Calculated properties

monoclinic LiAg3Cu2P2S8 in C2 | SCAN (remark: doubtful: it includes the strain energy of another functional's geometry) | energy of mixing ΔE_mix (reference states: Ag2CuPS4 and Li2CuPS4, both in space group Aem2) -3.870 meV per atom
Li3AgCu2P2S8 in C2 | SCAN+rVV10 (remark: doubtful: it includes the strain energy of another functional's geometry) | energy of mixing ΔE_mix (reference states: Ag2CuPS4 and Li2CuPS4, both in space group Aem2) 1.587 meV per atom